Simulation summary

Crystal, Space group, Case, Method, Average volume per atom [Å³/atom]
ordered HgS0.8Te0.2, I-4m2, -, PBEsol, 27.0
Cd4SnS5, I4/mmm, -, PET-OMAD-S (machine-learned potential), 20.4
TaRu3, I4/mmm, -, SCAN+rVV10, 14.3
ordered SrRu2GeAs0.5P0.5, Amm2, -, r2SCAN, 18.9
Zr2SnN, R3m, -, OFR2, 17.0
MgScNO, P4/mmm, at 7.5 GPa, PET-OMAD-S (machine-learned potential), 10.1
BaLaZr2O5, P4/mmm, -, MACE-MPA-0 (machine-learned potential), 15.8
AcAg2BSe2S2, C2, -, r2SCAN, 21.6